rhodium acetylacetonate Rh(acac)3 on rhodium (111) precovered with silicon at 10.2 atoms/nm², 1.57 nm² cell, acac: acetylacetonate | rev-vdW-DF2 | d(C_ads–Si_surf), shortest 1.96 angstrom | d(O_ads–Si_surf), shortest 1.75 angstrom | d_max(C-C) within the adsorbate 1.53 angstrom | length of the longest Rh-O bond within the adsorbed species 2.15 angstrom | length of the longest C-O bond within the adsorbed species 1.51 angstrom
InGaZnO4 quenched into the amorphous state at 270 K ps⁻¹, In atom (bonded to 6 O; 3.58 Å from the defect) at an O vacancy holding one H (charge -1; as H on metal; the missing O was bonded to 1 In, 1 Ga and 1 Zn; nearest metals Zn at 1.6 Å, In at 2.0 Å, Ga at 2.5 Å, Zn at 3.1 Å and Zn at 3.5 Å) | LAK on r2SCAN geometries (remark: such values missed their lab check, which had only other elements; a learned potential made the glass; it may ionize in a larger cell; metals trap two of the electrons, and in HSE06 such forms are almost never as stable as charge +1; includes a lasting rearrangement of the glass) | ¹¹⁵In nuclear quadrupole coupling constant (C_Q) 310 MHz